Computed values

Crystal & Symmetry & Case & Functional & Remark & Result \\
\hline
orthorhombic Sc₄Li₂AlGa₃ intermetallic & Amm2 & - & GAM & doubtful: it relaxed to a cell whose proportions differ from the given one's by over 8% & density of states N(E) averaged over approximately EF ± 0.4 eV 0.734 states/eV per atom; mixing energy relative to Sc₂LiGa₂ and Sc₂LiAl₂ in the P4/mbm structure 2.165 meV atom⁻¹ \\
orthorhombic nickel titanium oxide (NiTi₂O₅) & Cmcm & (0 0 1) surface plane, film thickness 4.9 Å & HSE06 & - & largest local spin magnetic moment μ_spin 1.731 μ_B \\